Computed values

compound & space group & system & functional & remark & result \\
\hline
Ba2AuP & Fm-3m & - & LDA & - & hole mass (harmonic mean over directions) 0.195 m_e \\
InGaSTe & R3m & sheet, 2 layers & HISS & - & theoretical smallest direct gap 2.048 eV; hole mass (harmonic mean over directions) 3.615 m_e \\
(0001) Pt$_3$Cu$_2$ surface & No. 166 & 10.8 Å film & r2SCAN & - & theoretical band gap 0.00 eV \\
W$_3$Mo & No. 12 & neutral missing W atom (site 3 of 3), 32-atom cell, Mo-rich & LDA & doubtful: it includes the strain energy of another functional's geometry & formation energy 3.62 eV \\